| Crystal | System | Method | Remark | Result |
|---|---|---|---|---|
| stack of nitrided SiO2 on the polar faces of 4H-SiC | interface 2, the C face, (000-1), of 4H-SiC against nitrided SiO2 | HISS | one small model of the interface; the same calculation in HSE06 missed its lab check | valence band offset (VBM of 4H-SiC less that of amorphous SiO2) 2.62 eV; conduction band offset (CBM of amorphous SiO2 less that of 4H-SiC) 2.25 eV |
| layer stack of HfSiO4 on the (001) surface of silicon | interface 1, the upper (001) face of Si against HfSiO4 | HISS | one small model of the interface; the same calculation in HSE06 missed its lab check | valence-band offset between Si and amorphous HfSiO4, positive when the Si VBM is higher 3.16 eV; height of the amorphous HfSiO4 conduction band edge above that of Si 2.17 eV |
| a stack of pseudomorphic Ge on Si0.25Ge0.75(001) | interface 2 | r2SCAN | the same calculation in HSE06 missed its lab check | valence band offset (VBM of Ge less that of Si0.25Ge0.75) 0.22 eV |
| stack of SiO2 on Si(001) (model 3) | interface-2 | TASK | one small model of the interface; the same calculation in HSE06 missed its lab check | valence-band offset between Si and amorphous SiO2, positive when the Si VBM is higher 3.91 eV; height of the amorphous SiO2 conduction band edge above that of Si 3.59 eV |
| MoSe2 monolayer supported on a polar α-In2Se3-like Ga2Se3 monolayer | (2×2)/(√3×√3)R30° supercell, polar layer strained to match, polarization pointing toward MoSe2 on its tetrahedral side | optB86b-vdW | not checked against measurements | VBO (MoSe2 − polar layer) -0.398 eV; MoSe2 VBM vs. vacuum below the polar layer -6.536 eV |
| a stack of Al2O3 on Ge(001) | interface 2, the lower (001) face of Ge against Al2O3 | TASK | one small model of the interface; the same calculation in HSE06 missed its lab check | valence-band offset between Ge and amorphous Al2O3, positive when the Ge VBM is higher 1.77 eV; height of the amorphous Al2O3 conduction band edge above that of Ge 3.62 eV |
| stack of monoclinic ZrO2(001) on amorphous SiO2 | interface-1 | r2SCAN | one small model of the interface; the same calculation in HSE06 missed its lab check | valence band offset (VBM of monoclinic ZrO2 less that of amorphous SiO2) 0.39 eV; conduction band offset (CBM of amorphous SiO2 less that of monoclinic ZrO2) 1.82 eV |
| a stack of pseudomorphic Si0.5Ge0.5 on Si(001) | interface 2 | TASK | the same calculation in HSE06 missed its lab check | valence band offset (VBM of Si0.5Ge0.5 less that of Si) 0.49 eV |
| WSe2 monolayer supported on a polar α-In2Se3-like Ga2Se3 monolayer | (2×2)/(√3×√3)R30° supercell, polar layer strained to match, polarization pointing toward WSe2 on its tetrahedral side | rev-vdW-DF2 | not checked against measurements | VBO (WSe2 − polar layer) -0.211 eV; WSe2 VBM vs. vacuum below the polar layer -6.389 eV |
| amorphous Al2O3/InGaZn4O7 bilayer with both layers amorphous | interface-2 | HISS | one small model of the interface; the same calculation in HSE06 missed its lab check | valence band discontinuity, Ev of amorphous InGaZn4O7 minus Ev of amorphous Al2O3 0.20 eV; conduction band edge offset between amorphous InGaZn4O7 and amorphous Al2O3 (positive when the InGaZn4O7 edge is lower) 2.91 eV |
| stack of HfO2/SiO2 on Si0.5Ge0.5(001) strained to Si | interface 4, the lower (001) face of Si0.5Ge0.5 against SiO2 | HSE06 | one small model of the interface; the alloy is an ordered stand-in; this method missed its lab check | valence band offset, E_VBM(Si0.5Ge0.5) − E_VBM(a-SiO2) 4.29 eV; electron barrier height from the Si0.5Ge0.5 CBM to the amorphous SiO2 CBM 2.45 eV |
| a stack of HfO2 on GaAs(110) | interface 2, the lower (110) face of GaAs against HfO2 | HSE06 | one small model of the interface; this method missed its lab check | valence band offset, E_VBM(GaAs) − E_VBM(a-HfO2) 3.10 eV; electron barrier height from the GaAs CBM to the amorphous HfO2 CBM 1.21 eV |
| HfSe2 monolayer supported on a polar α-In2Se3-like Ga2Se3 monolayer | 1×1-on-1×1 heterostructure, misfit strain in the polar layer, its tetrahedral side in contact, its dipole directed toward HfSe2 | rev-vdW-DF2 with spin-orbit coupling | not checked against measurements; rough, as the gap is nearly or fully closed | VBO (HfSe2 − polar layer) -0.305 eV; HfSe2 VBM vs. vacuum below the polar layer -6.309 eV; CBO (HfSe2 CBM minus polar-layer CBM) -1.009 eV; ECB of HfSe2 on the vacuum scale (zero in the vacuum beneath the polar layer) -6.010 eV |
| a stack of Al2O3/SiO2 on Si(001) | interface 4, the lower (001) face of Si against SiO2 | HISS | one small model of the interface; the same calculation in HSE06 missed its lab check | valence-band offset between Si and amorphous SiO2, positive when the Si VBM is higher 4.16 eV; height of the amorphous SiO2 conduction band edge above that of Si 2.98 eV |
| stack of nitrided GeO2 on Ge(001) | interface-1 | r2SCAN | one small model of the interface; the same calculation in HSE06 missed its lab check | valence-band offset between Ge and amorphous GeO2, positive when the Ge VBM is higher 2.81 eV; height of the amorphous GeO2 conduction band edge above that of Ge 0.86 eV |
| stack of amorphous Al2O3 on ZnO(11-20) | interface-2 | r2SCAN | one small model of the interface; the same calculation in HSE06 missed its lab check | valence band offset, E_VBM(ZnO) − E_VBM(a-Al2O3) 0.70 eV; electron barrier height from the ZnO CBM to the amorphous Al2O3 CBM 2.44 eV |
| MoSe2 monolayer supported on a polar α-In2Se3-like In2S3 monolayer | (2×2)/(√3×√3)R30° supercell, polar layer strained to match, polarization pointing toward MoSe2 on its tetrahedral side | r²SCAN+rVV10 | not checked against measurements | VBO (MoSe2 − polar layer) 0.103 eV; MoSe2 VBM vs. vacuum below the polar layer -7.231 eV; CBO (MoSe2 CBM minus polar-layer CBM) -0.042 eV; ECB of MoSe2 on the vacuum scale (zero in the vacuum beneath the polar layer) -5.647 eV |
| monolayer H-WTe2 on a polar monolayer of α-In2Se3 | 2×2 on √3×√3 cells, rotated by 30°, the polar layer strained to fit, the polar layer's dipole towards H-WTe2, which lies on its fourfold side | rev-vdW-DF2 with spin-orbit coupling | not checked against measurements | valence band offset (H-WTe2's edge minus the polar layer's) 0.546 eV; valence band edge of H-WTe2 relative to the vacuum below the polar layer -5.919 eV |
| stack of Al2O3 on Ga-terminated GaAs(001) | interface 1, the upper cation-terminated (001) face of GaAs against Al2O3 | HISS | one small model of the interface; the same calculation in HSE06 missed its lab check | valence band offset, E_VBM(GaAs) − E_VBM(a-Al2O3) 3.27 eV; electron barrier height from the GaAs CBM to the amorphous Al2O3 CBM 1.62 eV |
| stack of SiO2 on the polar faces of Al0.25Ga0.75N | interface 1, the metal face, (0001), of Al0.25Ga0.75N against SiO2 | HSE06 | one small model of the interface; this method missed its lab check | valence band offset, E_VBM(Al0.25Ga0.75N) − E_VBM(a-SiO2) 0.99 eV; electron barrier height from the Al0.25Ga0.75N CBM to the amorphous SiO2 CBM 2.76 eV |
| amorphous La2O3/HfO2 bilayer with both layers amorphous | interface-1 | HSE06 | one small model of the interface; this method missed its lab check | valence band discontinuity, Ev of amorphous La2O3 minus Ev of amorphous HfO2 0.68 eV; conduction band edge offset between amorphous La2O3 and amorphous HfO2 (positive when the La2O3 edge is lower) 0.15 eV |
| stack of HfO2 on In-terminated InP(001) | interface 1, the upper cation-terminated (001) face of InP against HfO2 | r2SCAN | one small model of the interface; the same calculation in HSE06 missed its lab check | valence band offset, E_VBM(InP) − E_VBM(a-HfO2) 1.28 eV; electron barrier height from the InP CBM to the amorphous HfO2 CBM 2.17 eV |
| stack of amorphous SiO2 on β-Ga2O3(-201) | interface-1 | HISS | one small model of the interface; the same calculation in HSE06 missed its lab check | valence band offset (VBM of β-Ga2O3 less that of amorphous SiO2) 0.91 eV; conduction band offset (CBM of amorphous SiO2 less that of β-Ga2O3) 2.28 eV |
| stack of monoclinic HfO2(001) on amorphous SiO2 | interface-2 | HISS | one small model of the interface; the same calculation in HSE06 missed its lab check | valence band offset (VBM of monoclinic HfO2 less that of amorphous SiO2) 0.67 eV; conduction band offset (CBM of amorphous SiO2 less that of monoclinic HfO2) 1.36 eV |
| amorphous Y2O3/SiO2 bilayer with both layers amorphous | interface-2 | TASK | one small model of the interface; the same calculation in HSE06 missed its lab check | valence band discontinuity, Ev of amorphous Y2O3 minus Ev of amorphous SiO2 1.97 eV; conduction band edge offset between amorphous Y2O3 and amorphous SiO2 (positive when the Y2O3 edge is lower) 1.00 eV |
| amorphous La2O3/SiO2 bilayer with both layers amorphous | interface-1 | HSE06 | one small model of the interface; this method missed its lab check | valence band discontinuity, Ev of amorphous La2O3 minus Ev of amorphous SiO2 2.05 eV; conduction band edge offset between amorphous La2O3 and amorphous SiO2 (positive when the La2O3 edge is lower) 0.70 eV |
| stack of amorphous HfO2 on monolayer WS2 | interface-2 | HSE06+D3(BJ) | one small model of the interface; this method missed its lab check | valence band offset (VBM of monolayer WS2 less that of amorphous HfO2) 1.35 eV; conduction band offset (CBM of amorphous HfO2 less that of monolayer WS2) 2.14 eV |
| a stack of pseudomorphic Ge on Si(001) | interface 2 | TASK | the same calculation in HSE06 missed its lab check | valence band offset (VBM of Ge less that of Si) 0.94 eV |
| monolayer InSe on a polar monolayer of α-In2Se3 | 1×1 on 1×1 cells, the polar layer strained to fit, the polar layer's dipole away from InSe, which lies on its sixfold side | rev-vdW-DF2 with spin-orbit coupling | not checked against measurements | VBO (InSe − polar layer) 0.318 eV; InSe VBM vs. vacuum below the polar layer -4.924 eV |
| a stack of pseudomorphic In0.5Al0.5As on In0.5Ga0.5As(001) | interface 2 | HISS | the alloy is an ordered stand-in; the same calculation in HSE06 missed its lab check | valence band offset (VBM of In0.5Ga0.5As less that of In0.5Al0.5As) 0.24 eV |
| MoS2 monolayer supported on a polar α-In2Se3-like Ga2S3 monolayer | (2×2)/(√3×√3)R30° supercell, polar layer strained to match, polarization pointing toward MoS2 on its tetrahedral side | optB86b-vdW | not checked against measurements | VBO (MoS2 − polar layer) -0.381 eV; MoS2 VBM vs. vacuum below the polar layer -7.375 eV; CBO (MoS2 CBM minus polar-layer CBM) -0.341 eV; ECB of MoS2 on the vacuum scale (zero in the vacuum beneath the polar layer) -5.656 eV |
| monolayer HfS2 on a polar monolayer of CuInP2S6 | √3×√3 on 1×1 cells, rotated by 30°, the polar layer strained to fit, the polar layer's dipole away from HfS2, which lies on its side without the Cu | rev-vdW-DF2 with spin-orbit coupling | not checked against measurements | VBO (HfS2 − polar layer) 0.119 eV; HfS2 VBM vs. vacuum below the polar layer -5.995 eV; CBO (HfS2 CBM minus polar-layer CBM) -0.146 eV; ECB of HfS2 on the vacuum scale (zero in the vacuum beneath the polar layer) -4.898 eV |